compound; symmetry; theory; V/N [A^3/atom]
BCCl3O2; P63/mmc; r2SCAN+rVV10; 22.4
Co2NiSb3; P63/mcm; r²SCAN; 16.8